First-principles data

At the WC level, PdLi3 (Pm-3m, cubic) shows a density of states within about 0.2 eV of the Fermi level of 0.325 states/eV per atom. At the r²SCAN level, AlB2-type hafnium diboride (P6/mmm, hexagonal) (-1.5% uniaxial strain along [0001]) shows a density of states within about 0.2 eV of the Fermi level of 0.090 states/eV per atom, an energy relative to the unstrained cell of 3.335 meV/atom and a uniaxial stress, positive in tension of -6.440 GPa.